DFT results

crystal & symmetry & case & functional & remark & result \\
\hline
TS of the oxidative addition Ru(C$_6$H$_6$)(g) + HI(g) → RuH(C$_6$H$_6$)I(g) & - & triplet PES & ωB97X-D3(BJ) & - & bond-breaking I···H distance 1.63 Å; breaking-bond I-H MBO 0.90; length of the developing ruthenium–iodine bond 2.67 Å; Mayer bond order between the bond-forming Ru and I atoms 0.51; length of the developing ruthenium–hydrogen bond 2.60 Å; Mayer bond order between the bond-forming Ru and H atoms 0.08 \\
(2×1)-reconstructed Si(100) surface with each dimer atom capped by a single H & - & band of the symmetric Mo-O stretch of O bonded to Mo (one mode per cell) at the reacting site after the step Si-H* + MoO2Cl2 → Si-MoO2Cl* + HCl, 1.2 nm² per periodic cell & r2SCAN+rVV10 & the product may have lower forms & average length of the bonds undergoing the stretching vibration 1.686 Å; interatomic force constant along the bond axis, from the Cartesian Hessian 49.2 eV/Å² \\
the reaction COOH* → CO2* + H* on Mo(110) & - & - & RPBE//rev-vdW-DF2 & not checked against measurements & ΔE$_{rxn}$ (species adsorbed separately) -0.68 eV \\
beta-gallium(III) oxide & C2/m & interstitial gold & r2SCAN with HSE06 band edges & a lower state may be missing; an unsure finite-size correction & ZPL energy for electron capture by the +3 charge state 2.84 eV; structural relaxation energy after a defect of charge +3 captures an electron 1.74 eV; average phonon energy for electron capture in charge state +3 53 meV; classical electron capture barrier ΔE$_b$ (initial charge +3) 0.18 eV; PL band width W(300 K) for electron capture by the +3 state 0.81 eV \\